compound & symmetry & functional & unscreened plasma energy of free electrons [eV] & least unscreened plasma energy over polarisations [eV] & lowest plasmon [eV] & plasmonic quality −ε1/ε2 at 633 nm & sunlight absorbed by an opaque piece [%] & daylight through a 10 nm film [%] \\
\hline
La2AuZn7 & P-4m2 & r2SCAN & 4.40 & 3.69 & 12.13 & 0.74 & 33 & 31 \\